{"compound": "monoclinic Cd2Hg2Se3Te", "space_group": "Pm", "method": "DFT (PBEsol)", "lowest zone-centre optic mode frequency (negative when imaginary) [cm⁻¹]": 15.99}
{"compound": "BaMgTi2O6", "space_group": "R3m", "method": "DFT (PBE)", "lowest zone-centre optic mode frequency (negative when imaginary) [cm⁻¹]": -158.5}
{"compound": "tetragonal CeRu2Si2", "space_group": "I4/mmm", "system": "ε_biax = -1.5% in the (001) plane, all other strains zero", "method": "DFT (r2SCAN)", "lowest zone-centre optic mode frequency (negative when imaginary) [cm⁻¹]": 124.2}
{"compound": "monoclinic Pt3PdGeSi3", "space_group": "Pm", "method": "PET-OMat-S (machine-learned potential)", "lowest zone-centre optic mode frequency (negative when imaginary) [cm⁻¹]": 30.51}
{"compound": "orthorhombic MgPb", "space_group": "Pmma", "system": "+3% equibiaxial strain in (001)", "method": "DFT (PBE)", "lowest zone-centre optic mode frequency (negative when imaginary) [cm⁻¹]": 14.27}
{"compound": "hexagonal SrHCl", "space_group": "P6_3/mmc", "method": "DFT (PBEsol)", "lowest zone-centre optic mode frequency (negative when imaginary) [cm⁻¹]": 82.84}
{"compound": "wurtzite InAs", "space_group": "P63mc", "system": "-0.5% biaxial strain in the (11-20) plane", "method": "GFN1-xTB (tight binding)", "lowest zone-centre optic mode frequency (negative when imaginary) [cm⁻¹]": 11.37}
{"compound": "YAl2N3", "space_group": "P3m1", "method": "PET-OMat-S (machine-learned potential)", "lowest zone-centre optic mode frequency (negative when imaginary) [cm⁻¹]": 79.19}
{"compound": "Cs4TiGeCl12", "space_group": "R-3m", "method": "DFT (r2SCAN)", "lowest zone-centre optic mode frequency (negative when imaginary) [cm⁻¹]": 28.07, "ε∞ (isotropic average)": 2.880, "isotropically averaged refractive index n(λ → ∞)": 1.697}
{"compound": "hexagonal CO2", "space_group": "P6_222", "method": "DFT (PBEsol)", "lowest zone-centre optic mode frequency (negative when imaginary) [cm⁻¹]": -245.3}
{"compound": "HfPtS2Se2", "space_group": "P2/m", "method": "MACE-MPA-0+D3(BJ) (machine-learned potential)", "lowest zone-centre optic mode frequency (negative when imaginary) [cm⁻¹]": -47.37}
{"compound": "tetragonal CuAl2", "space_group": "I4/mmm", "system": "fixed RuAl2 cell", "method": "PET-OMat-S (machine-learned potential)", "lowest zone-centre optic mode frequency (negative when imaginary) [cm⁻¹]": 188.8}
{"compound": "tetragonal Al2PAs", "space_group": "P-4m2", "system": "fixed Ga2PAs cell", "method": "RPBE", "lowest zone-centre optic mode frequency (negative when imaginary) [cm⁻¹]": 126.9}
{"compound": "CdI2-type PtSe2", "system": "-1% equibiaxial strain in (0001)", "method": "rev-vdW-DF2", "lowest zone-centre optic mode frequency (negative when imaginary) [cm⁻¹]": 164.6}
{"compound": "trigonal Sn3SSeTe", "space_group": "P3m1", "method": "DFT (PBEsol)", "lowest zone-centre optic mode frequency (negative when imaginary) [cm⁻¹]": 34.37}
{"compound": "tetragonal La2RuAlO6", "space_group": "P4/mmm", "method": "PET-OMat-S (machine-learned potential)", "lowest zone-centre optic mode frequency (negative when imaginary) [cm⁻¹]": -69.83}
{"compound": "monoclinic NaScZn4P4", "space_group": "P2/m", "method": "DFT (PBEsol)", "lowest zone-centre optic mode frequency (negative when imaginary) [cm⁻¹]": 81.87}
{"compound": "trigonal PbSi3Ge4", "space_group": "P3m1", "method": "GFN1-xTB (tight binding)", "lowest zone-centre optic mode frequency (negative when imaginary) [cm⁻¹]": 26.02}
{"compound": "t-Te", "system": "+0.75% equibiaxial strain in (10-10)", "method": "PET-OMAD-S (machine-learned potential)", "lowest zone-centre optic mode frequency (negative when imaginary) [cm⁻¹]": 71.27}
{"compound": "LaSr2NbO6", "space_group": "P4/mmm", "method": "SevenNet-0 (machine-learned potential)", "lowest zone-centre optic mode frequency (negative when imaginary) [cm⁻¹]": -279.0}
{"compound": "hexagonal TiGe", "space_group": "P6_3/mmc", "method": "PET-MAD-S 1.6 (machine-learned potential)", "lowest zone-centre optic mode frequency (negative when imaginary) [cm⁻¹]": 94.70}
{"compound": "cubic YHF", "space_group": "F-43m", "system": "fixed ScHF cell", "method": "SevenNet-0 (machine-learned potential)", "lowest zone-centre optic mode frequency (negative when imaginary) [cm⁻¹]": -272.8}
{"compound": "Mg7Hf", "space_group": "Fm-3m", "method": "MACE-MPA-0 (machine-learned potential)", "lowest zone-centre optic mode frequency (negative when imaginary) [cm⁻¹]": 78.27}
{"compound": "In3Ga2AlN6", "space_group": "Cm", "method": "PET-OMAD-S (machine-learned potential)", "lowest zone-centre optic mode frequency (negative when imaginary) [cm⁻¹]": 82.73}